{"compound": "NaAcS2 (sodium actinium sulfide)", "space_group": "I4_1/amd, tetragonal", "method": "r2SCAN+rVV10", "root-mean-square displacement of Na along one axis at 0 K [Å]": 0.079, "root-mean-square displacement of Ac along one axis at 0 K [Å]": 0.033, "root-mean-square displacement of S along one axis at 0 K [Å]": 0.057}
{"compound": "PbSb2O6-type SrSb2O6", "method": "r2SCAN meta-GGA", "root-mean-square displacement of Sr along one axis at 0 K [Å]": 0.041, "root-mean-square displacement of Sb along one axis at 0 K [Å]": 0.031, "root-mean-square displacement of O along one axis at 0 K [Å]": 0.055}
{"compound": "Cd4TeSe3", "space_group": "Pmm2, orthorhombic", "method": "r2SCAN+rVV10", "root-mean-square displacement of Cd along one axis at 0 K [Å]": 0.048, "root-mean-square displacement of Te along one axis at 0 K [Å]": 0.043, "root-mean-square displacement of Se along one axis at 0 K [Å]": 0.046}
{"compound": "Ti5Ge3", "space_group": "P63/mcm", "method": "r2SCAN meta-GGA", "root-mean-square displacement of Ti along one axis at 0 K [Å]": 0.042, "root-mean-square displacement of Ge along one axis at 0 K [Å]": 0.037}
{"compound": "Rb2Co3S4", "space_group": "Ibam", "method": "r2SCAN meta-GGA", "root-mean-square displacement of Rb along one axis at 0 K [Å]": 0.054, "root-mean-square displacement of Co along one axis at 0 K [Å]": 0.048, "root-mean-square displacement of S along one axis at 0 K [Å]": 0.055}
{"compound": "intermetallic Y2Sn5", "space_group": "Pmmn, orthorhombic", "method": "r2SCAN meta-GGA", "root-mean-square displacement of Y along one axis at 0 K [Å]": 0.040, "root-mean-square displacement of Sn along one axis at 0 K [Å]": 0.040}
{"compound": "Zr3Ni20B6", "space_group": "Fm-3m", "method": "r2SCAN meta-GGA", "root-mean-square displacement of Zr along one axis at 0 K [Å]": 0.034, "root-mean-square displacement of Ni along one axis at 0 K [Å]": 0.039, "root-mean-square displacement of B along one axis at 0 K [Å]": 0.059}
{"compound": "BaMo2(P2O7)2", "space_group": "C2/c, monoclinic", "method": "r2SCAN+U", "root-mean-square displacement of Ba along one axis at 0 K [Å]": 0.046, "root-mean-square displacement of Mo along one axis at 0 K [Å]": 0.033, "root-mean-square displacement of P along one axis at 0 K [Å]": 0.040, "root-mean-square displacement of O along one axis at 0 K [Å]": 0.060}
{"compound": "GeSiSe3", "space_group": "C2/m, monoclinic", "method": "r2SCAN+rVV10", "root-mean-square displacement of Ge along one axis at 0 K [Å]": 0.051, "root-mean-square displacement of Si along one axis at 0 K [Å]": 0.050, "root-mean-square displacement of Se along one axis at 0 K [Å]": 0.047}
{"compound": "RbP4N7", "space_group": "Pnma, orthorhombic", "method": "r2SCAN meta-GGA", "root-mean-square displacement of Rb along one axis at 0 K [Å]": 0.046, "root-mean-square displacement of P along one axis at 0 K [Å]": 0.037, "root-mean-square displacement of N along one axis at 0 K [Å]": 0.053}
{"compound": "NbS3-HP", "space_group": "P2_1/m, monoclinic", "method": "r2SCAN+rVV10", "root-mean-square displacement of Nb along one axis at 0 K [Å]": 0.034, "root-mean-square displacement of S along one axis at 0 K [Å]": 0.049}
{"compound": "Ba3B6O11(OH)2", "space_group": "Pc, monoclinic", "method": "r2SCAN meta-GGA", "root-mean-square displacement of Ba along one axis at 0 K [Å]": 0.038, "root-mean-square displacement of H along one axis at 0 K [Å]": 0.123, "root-mean-square displacement of B along one axis at 0 K [Å]": 0.052, "root-mean-square displacement of O along one axis at 0 K [Å]": 0.058}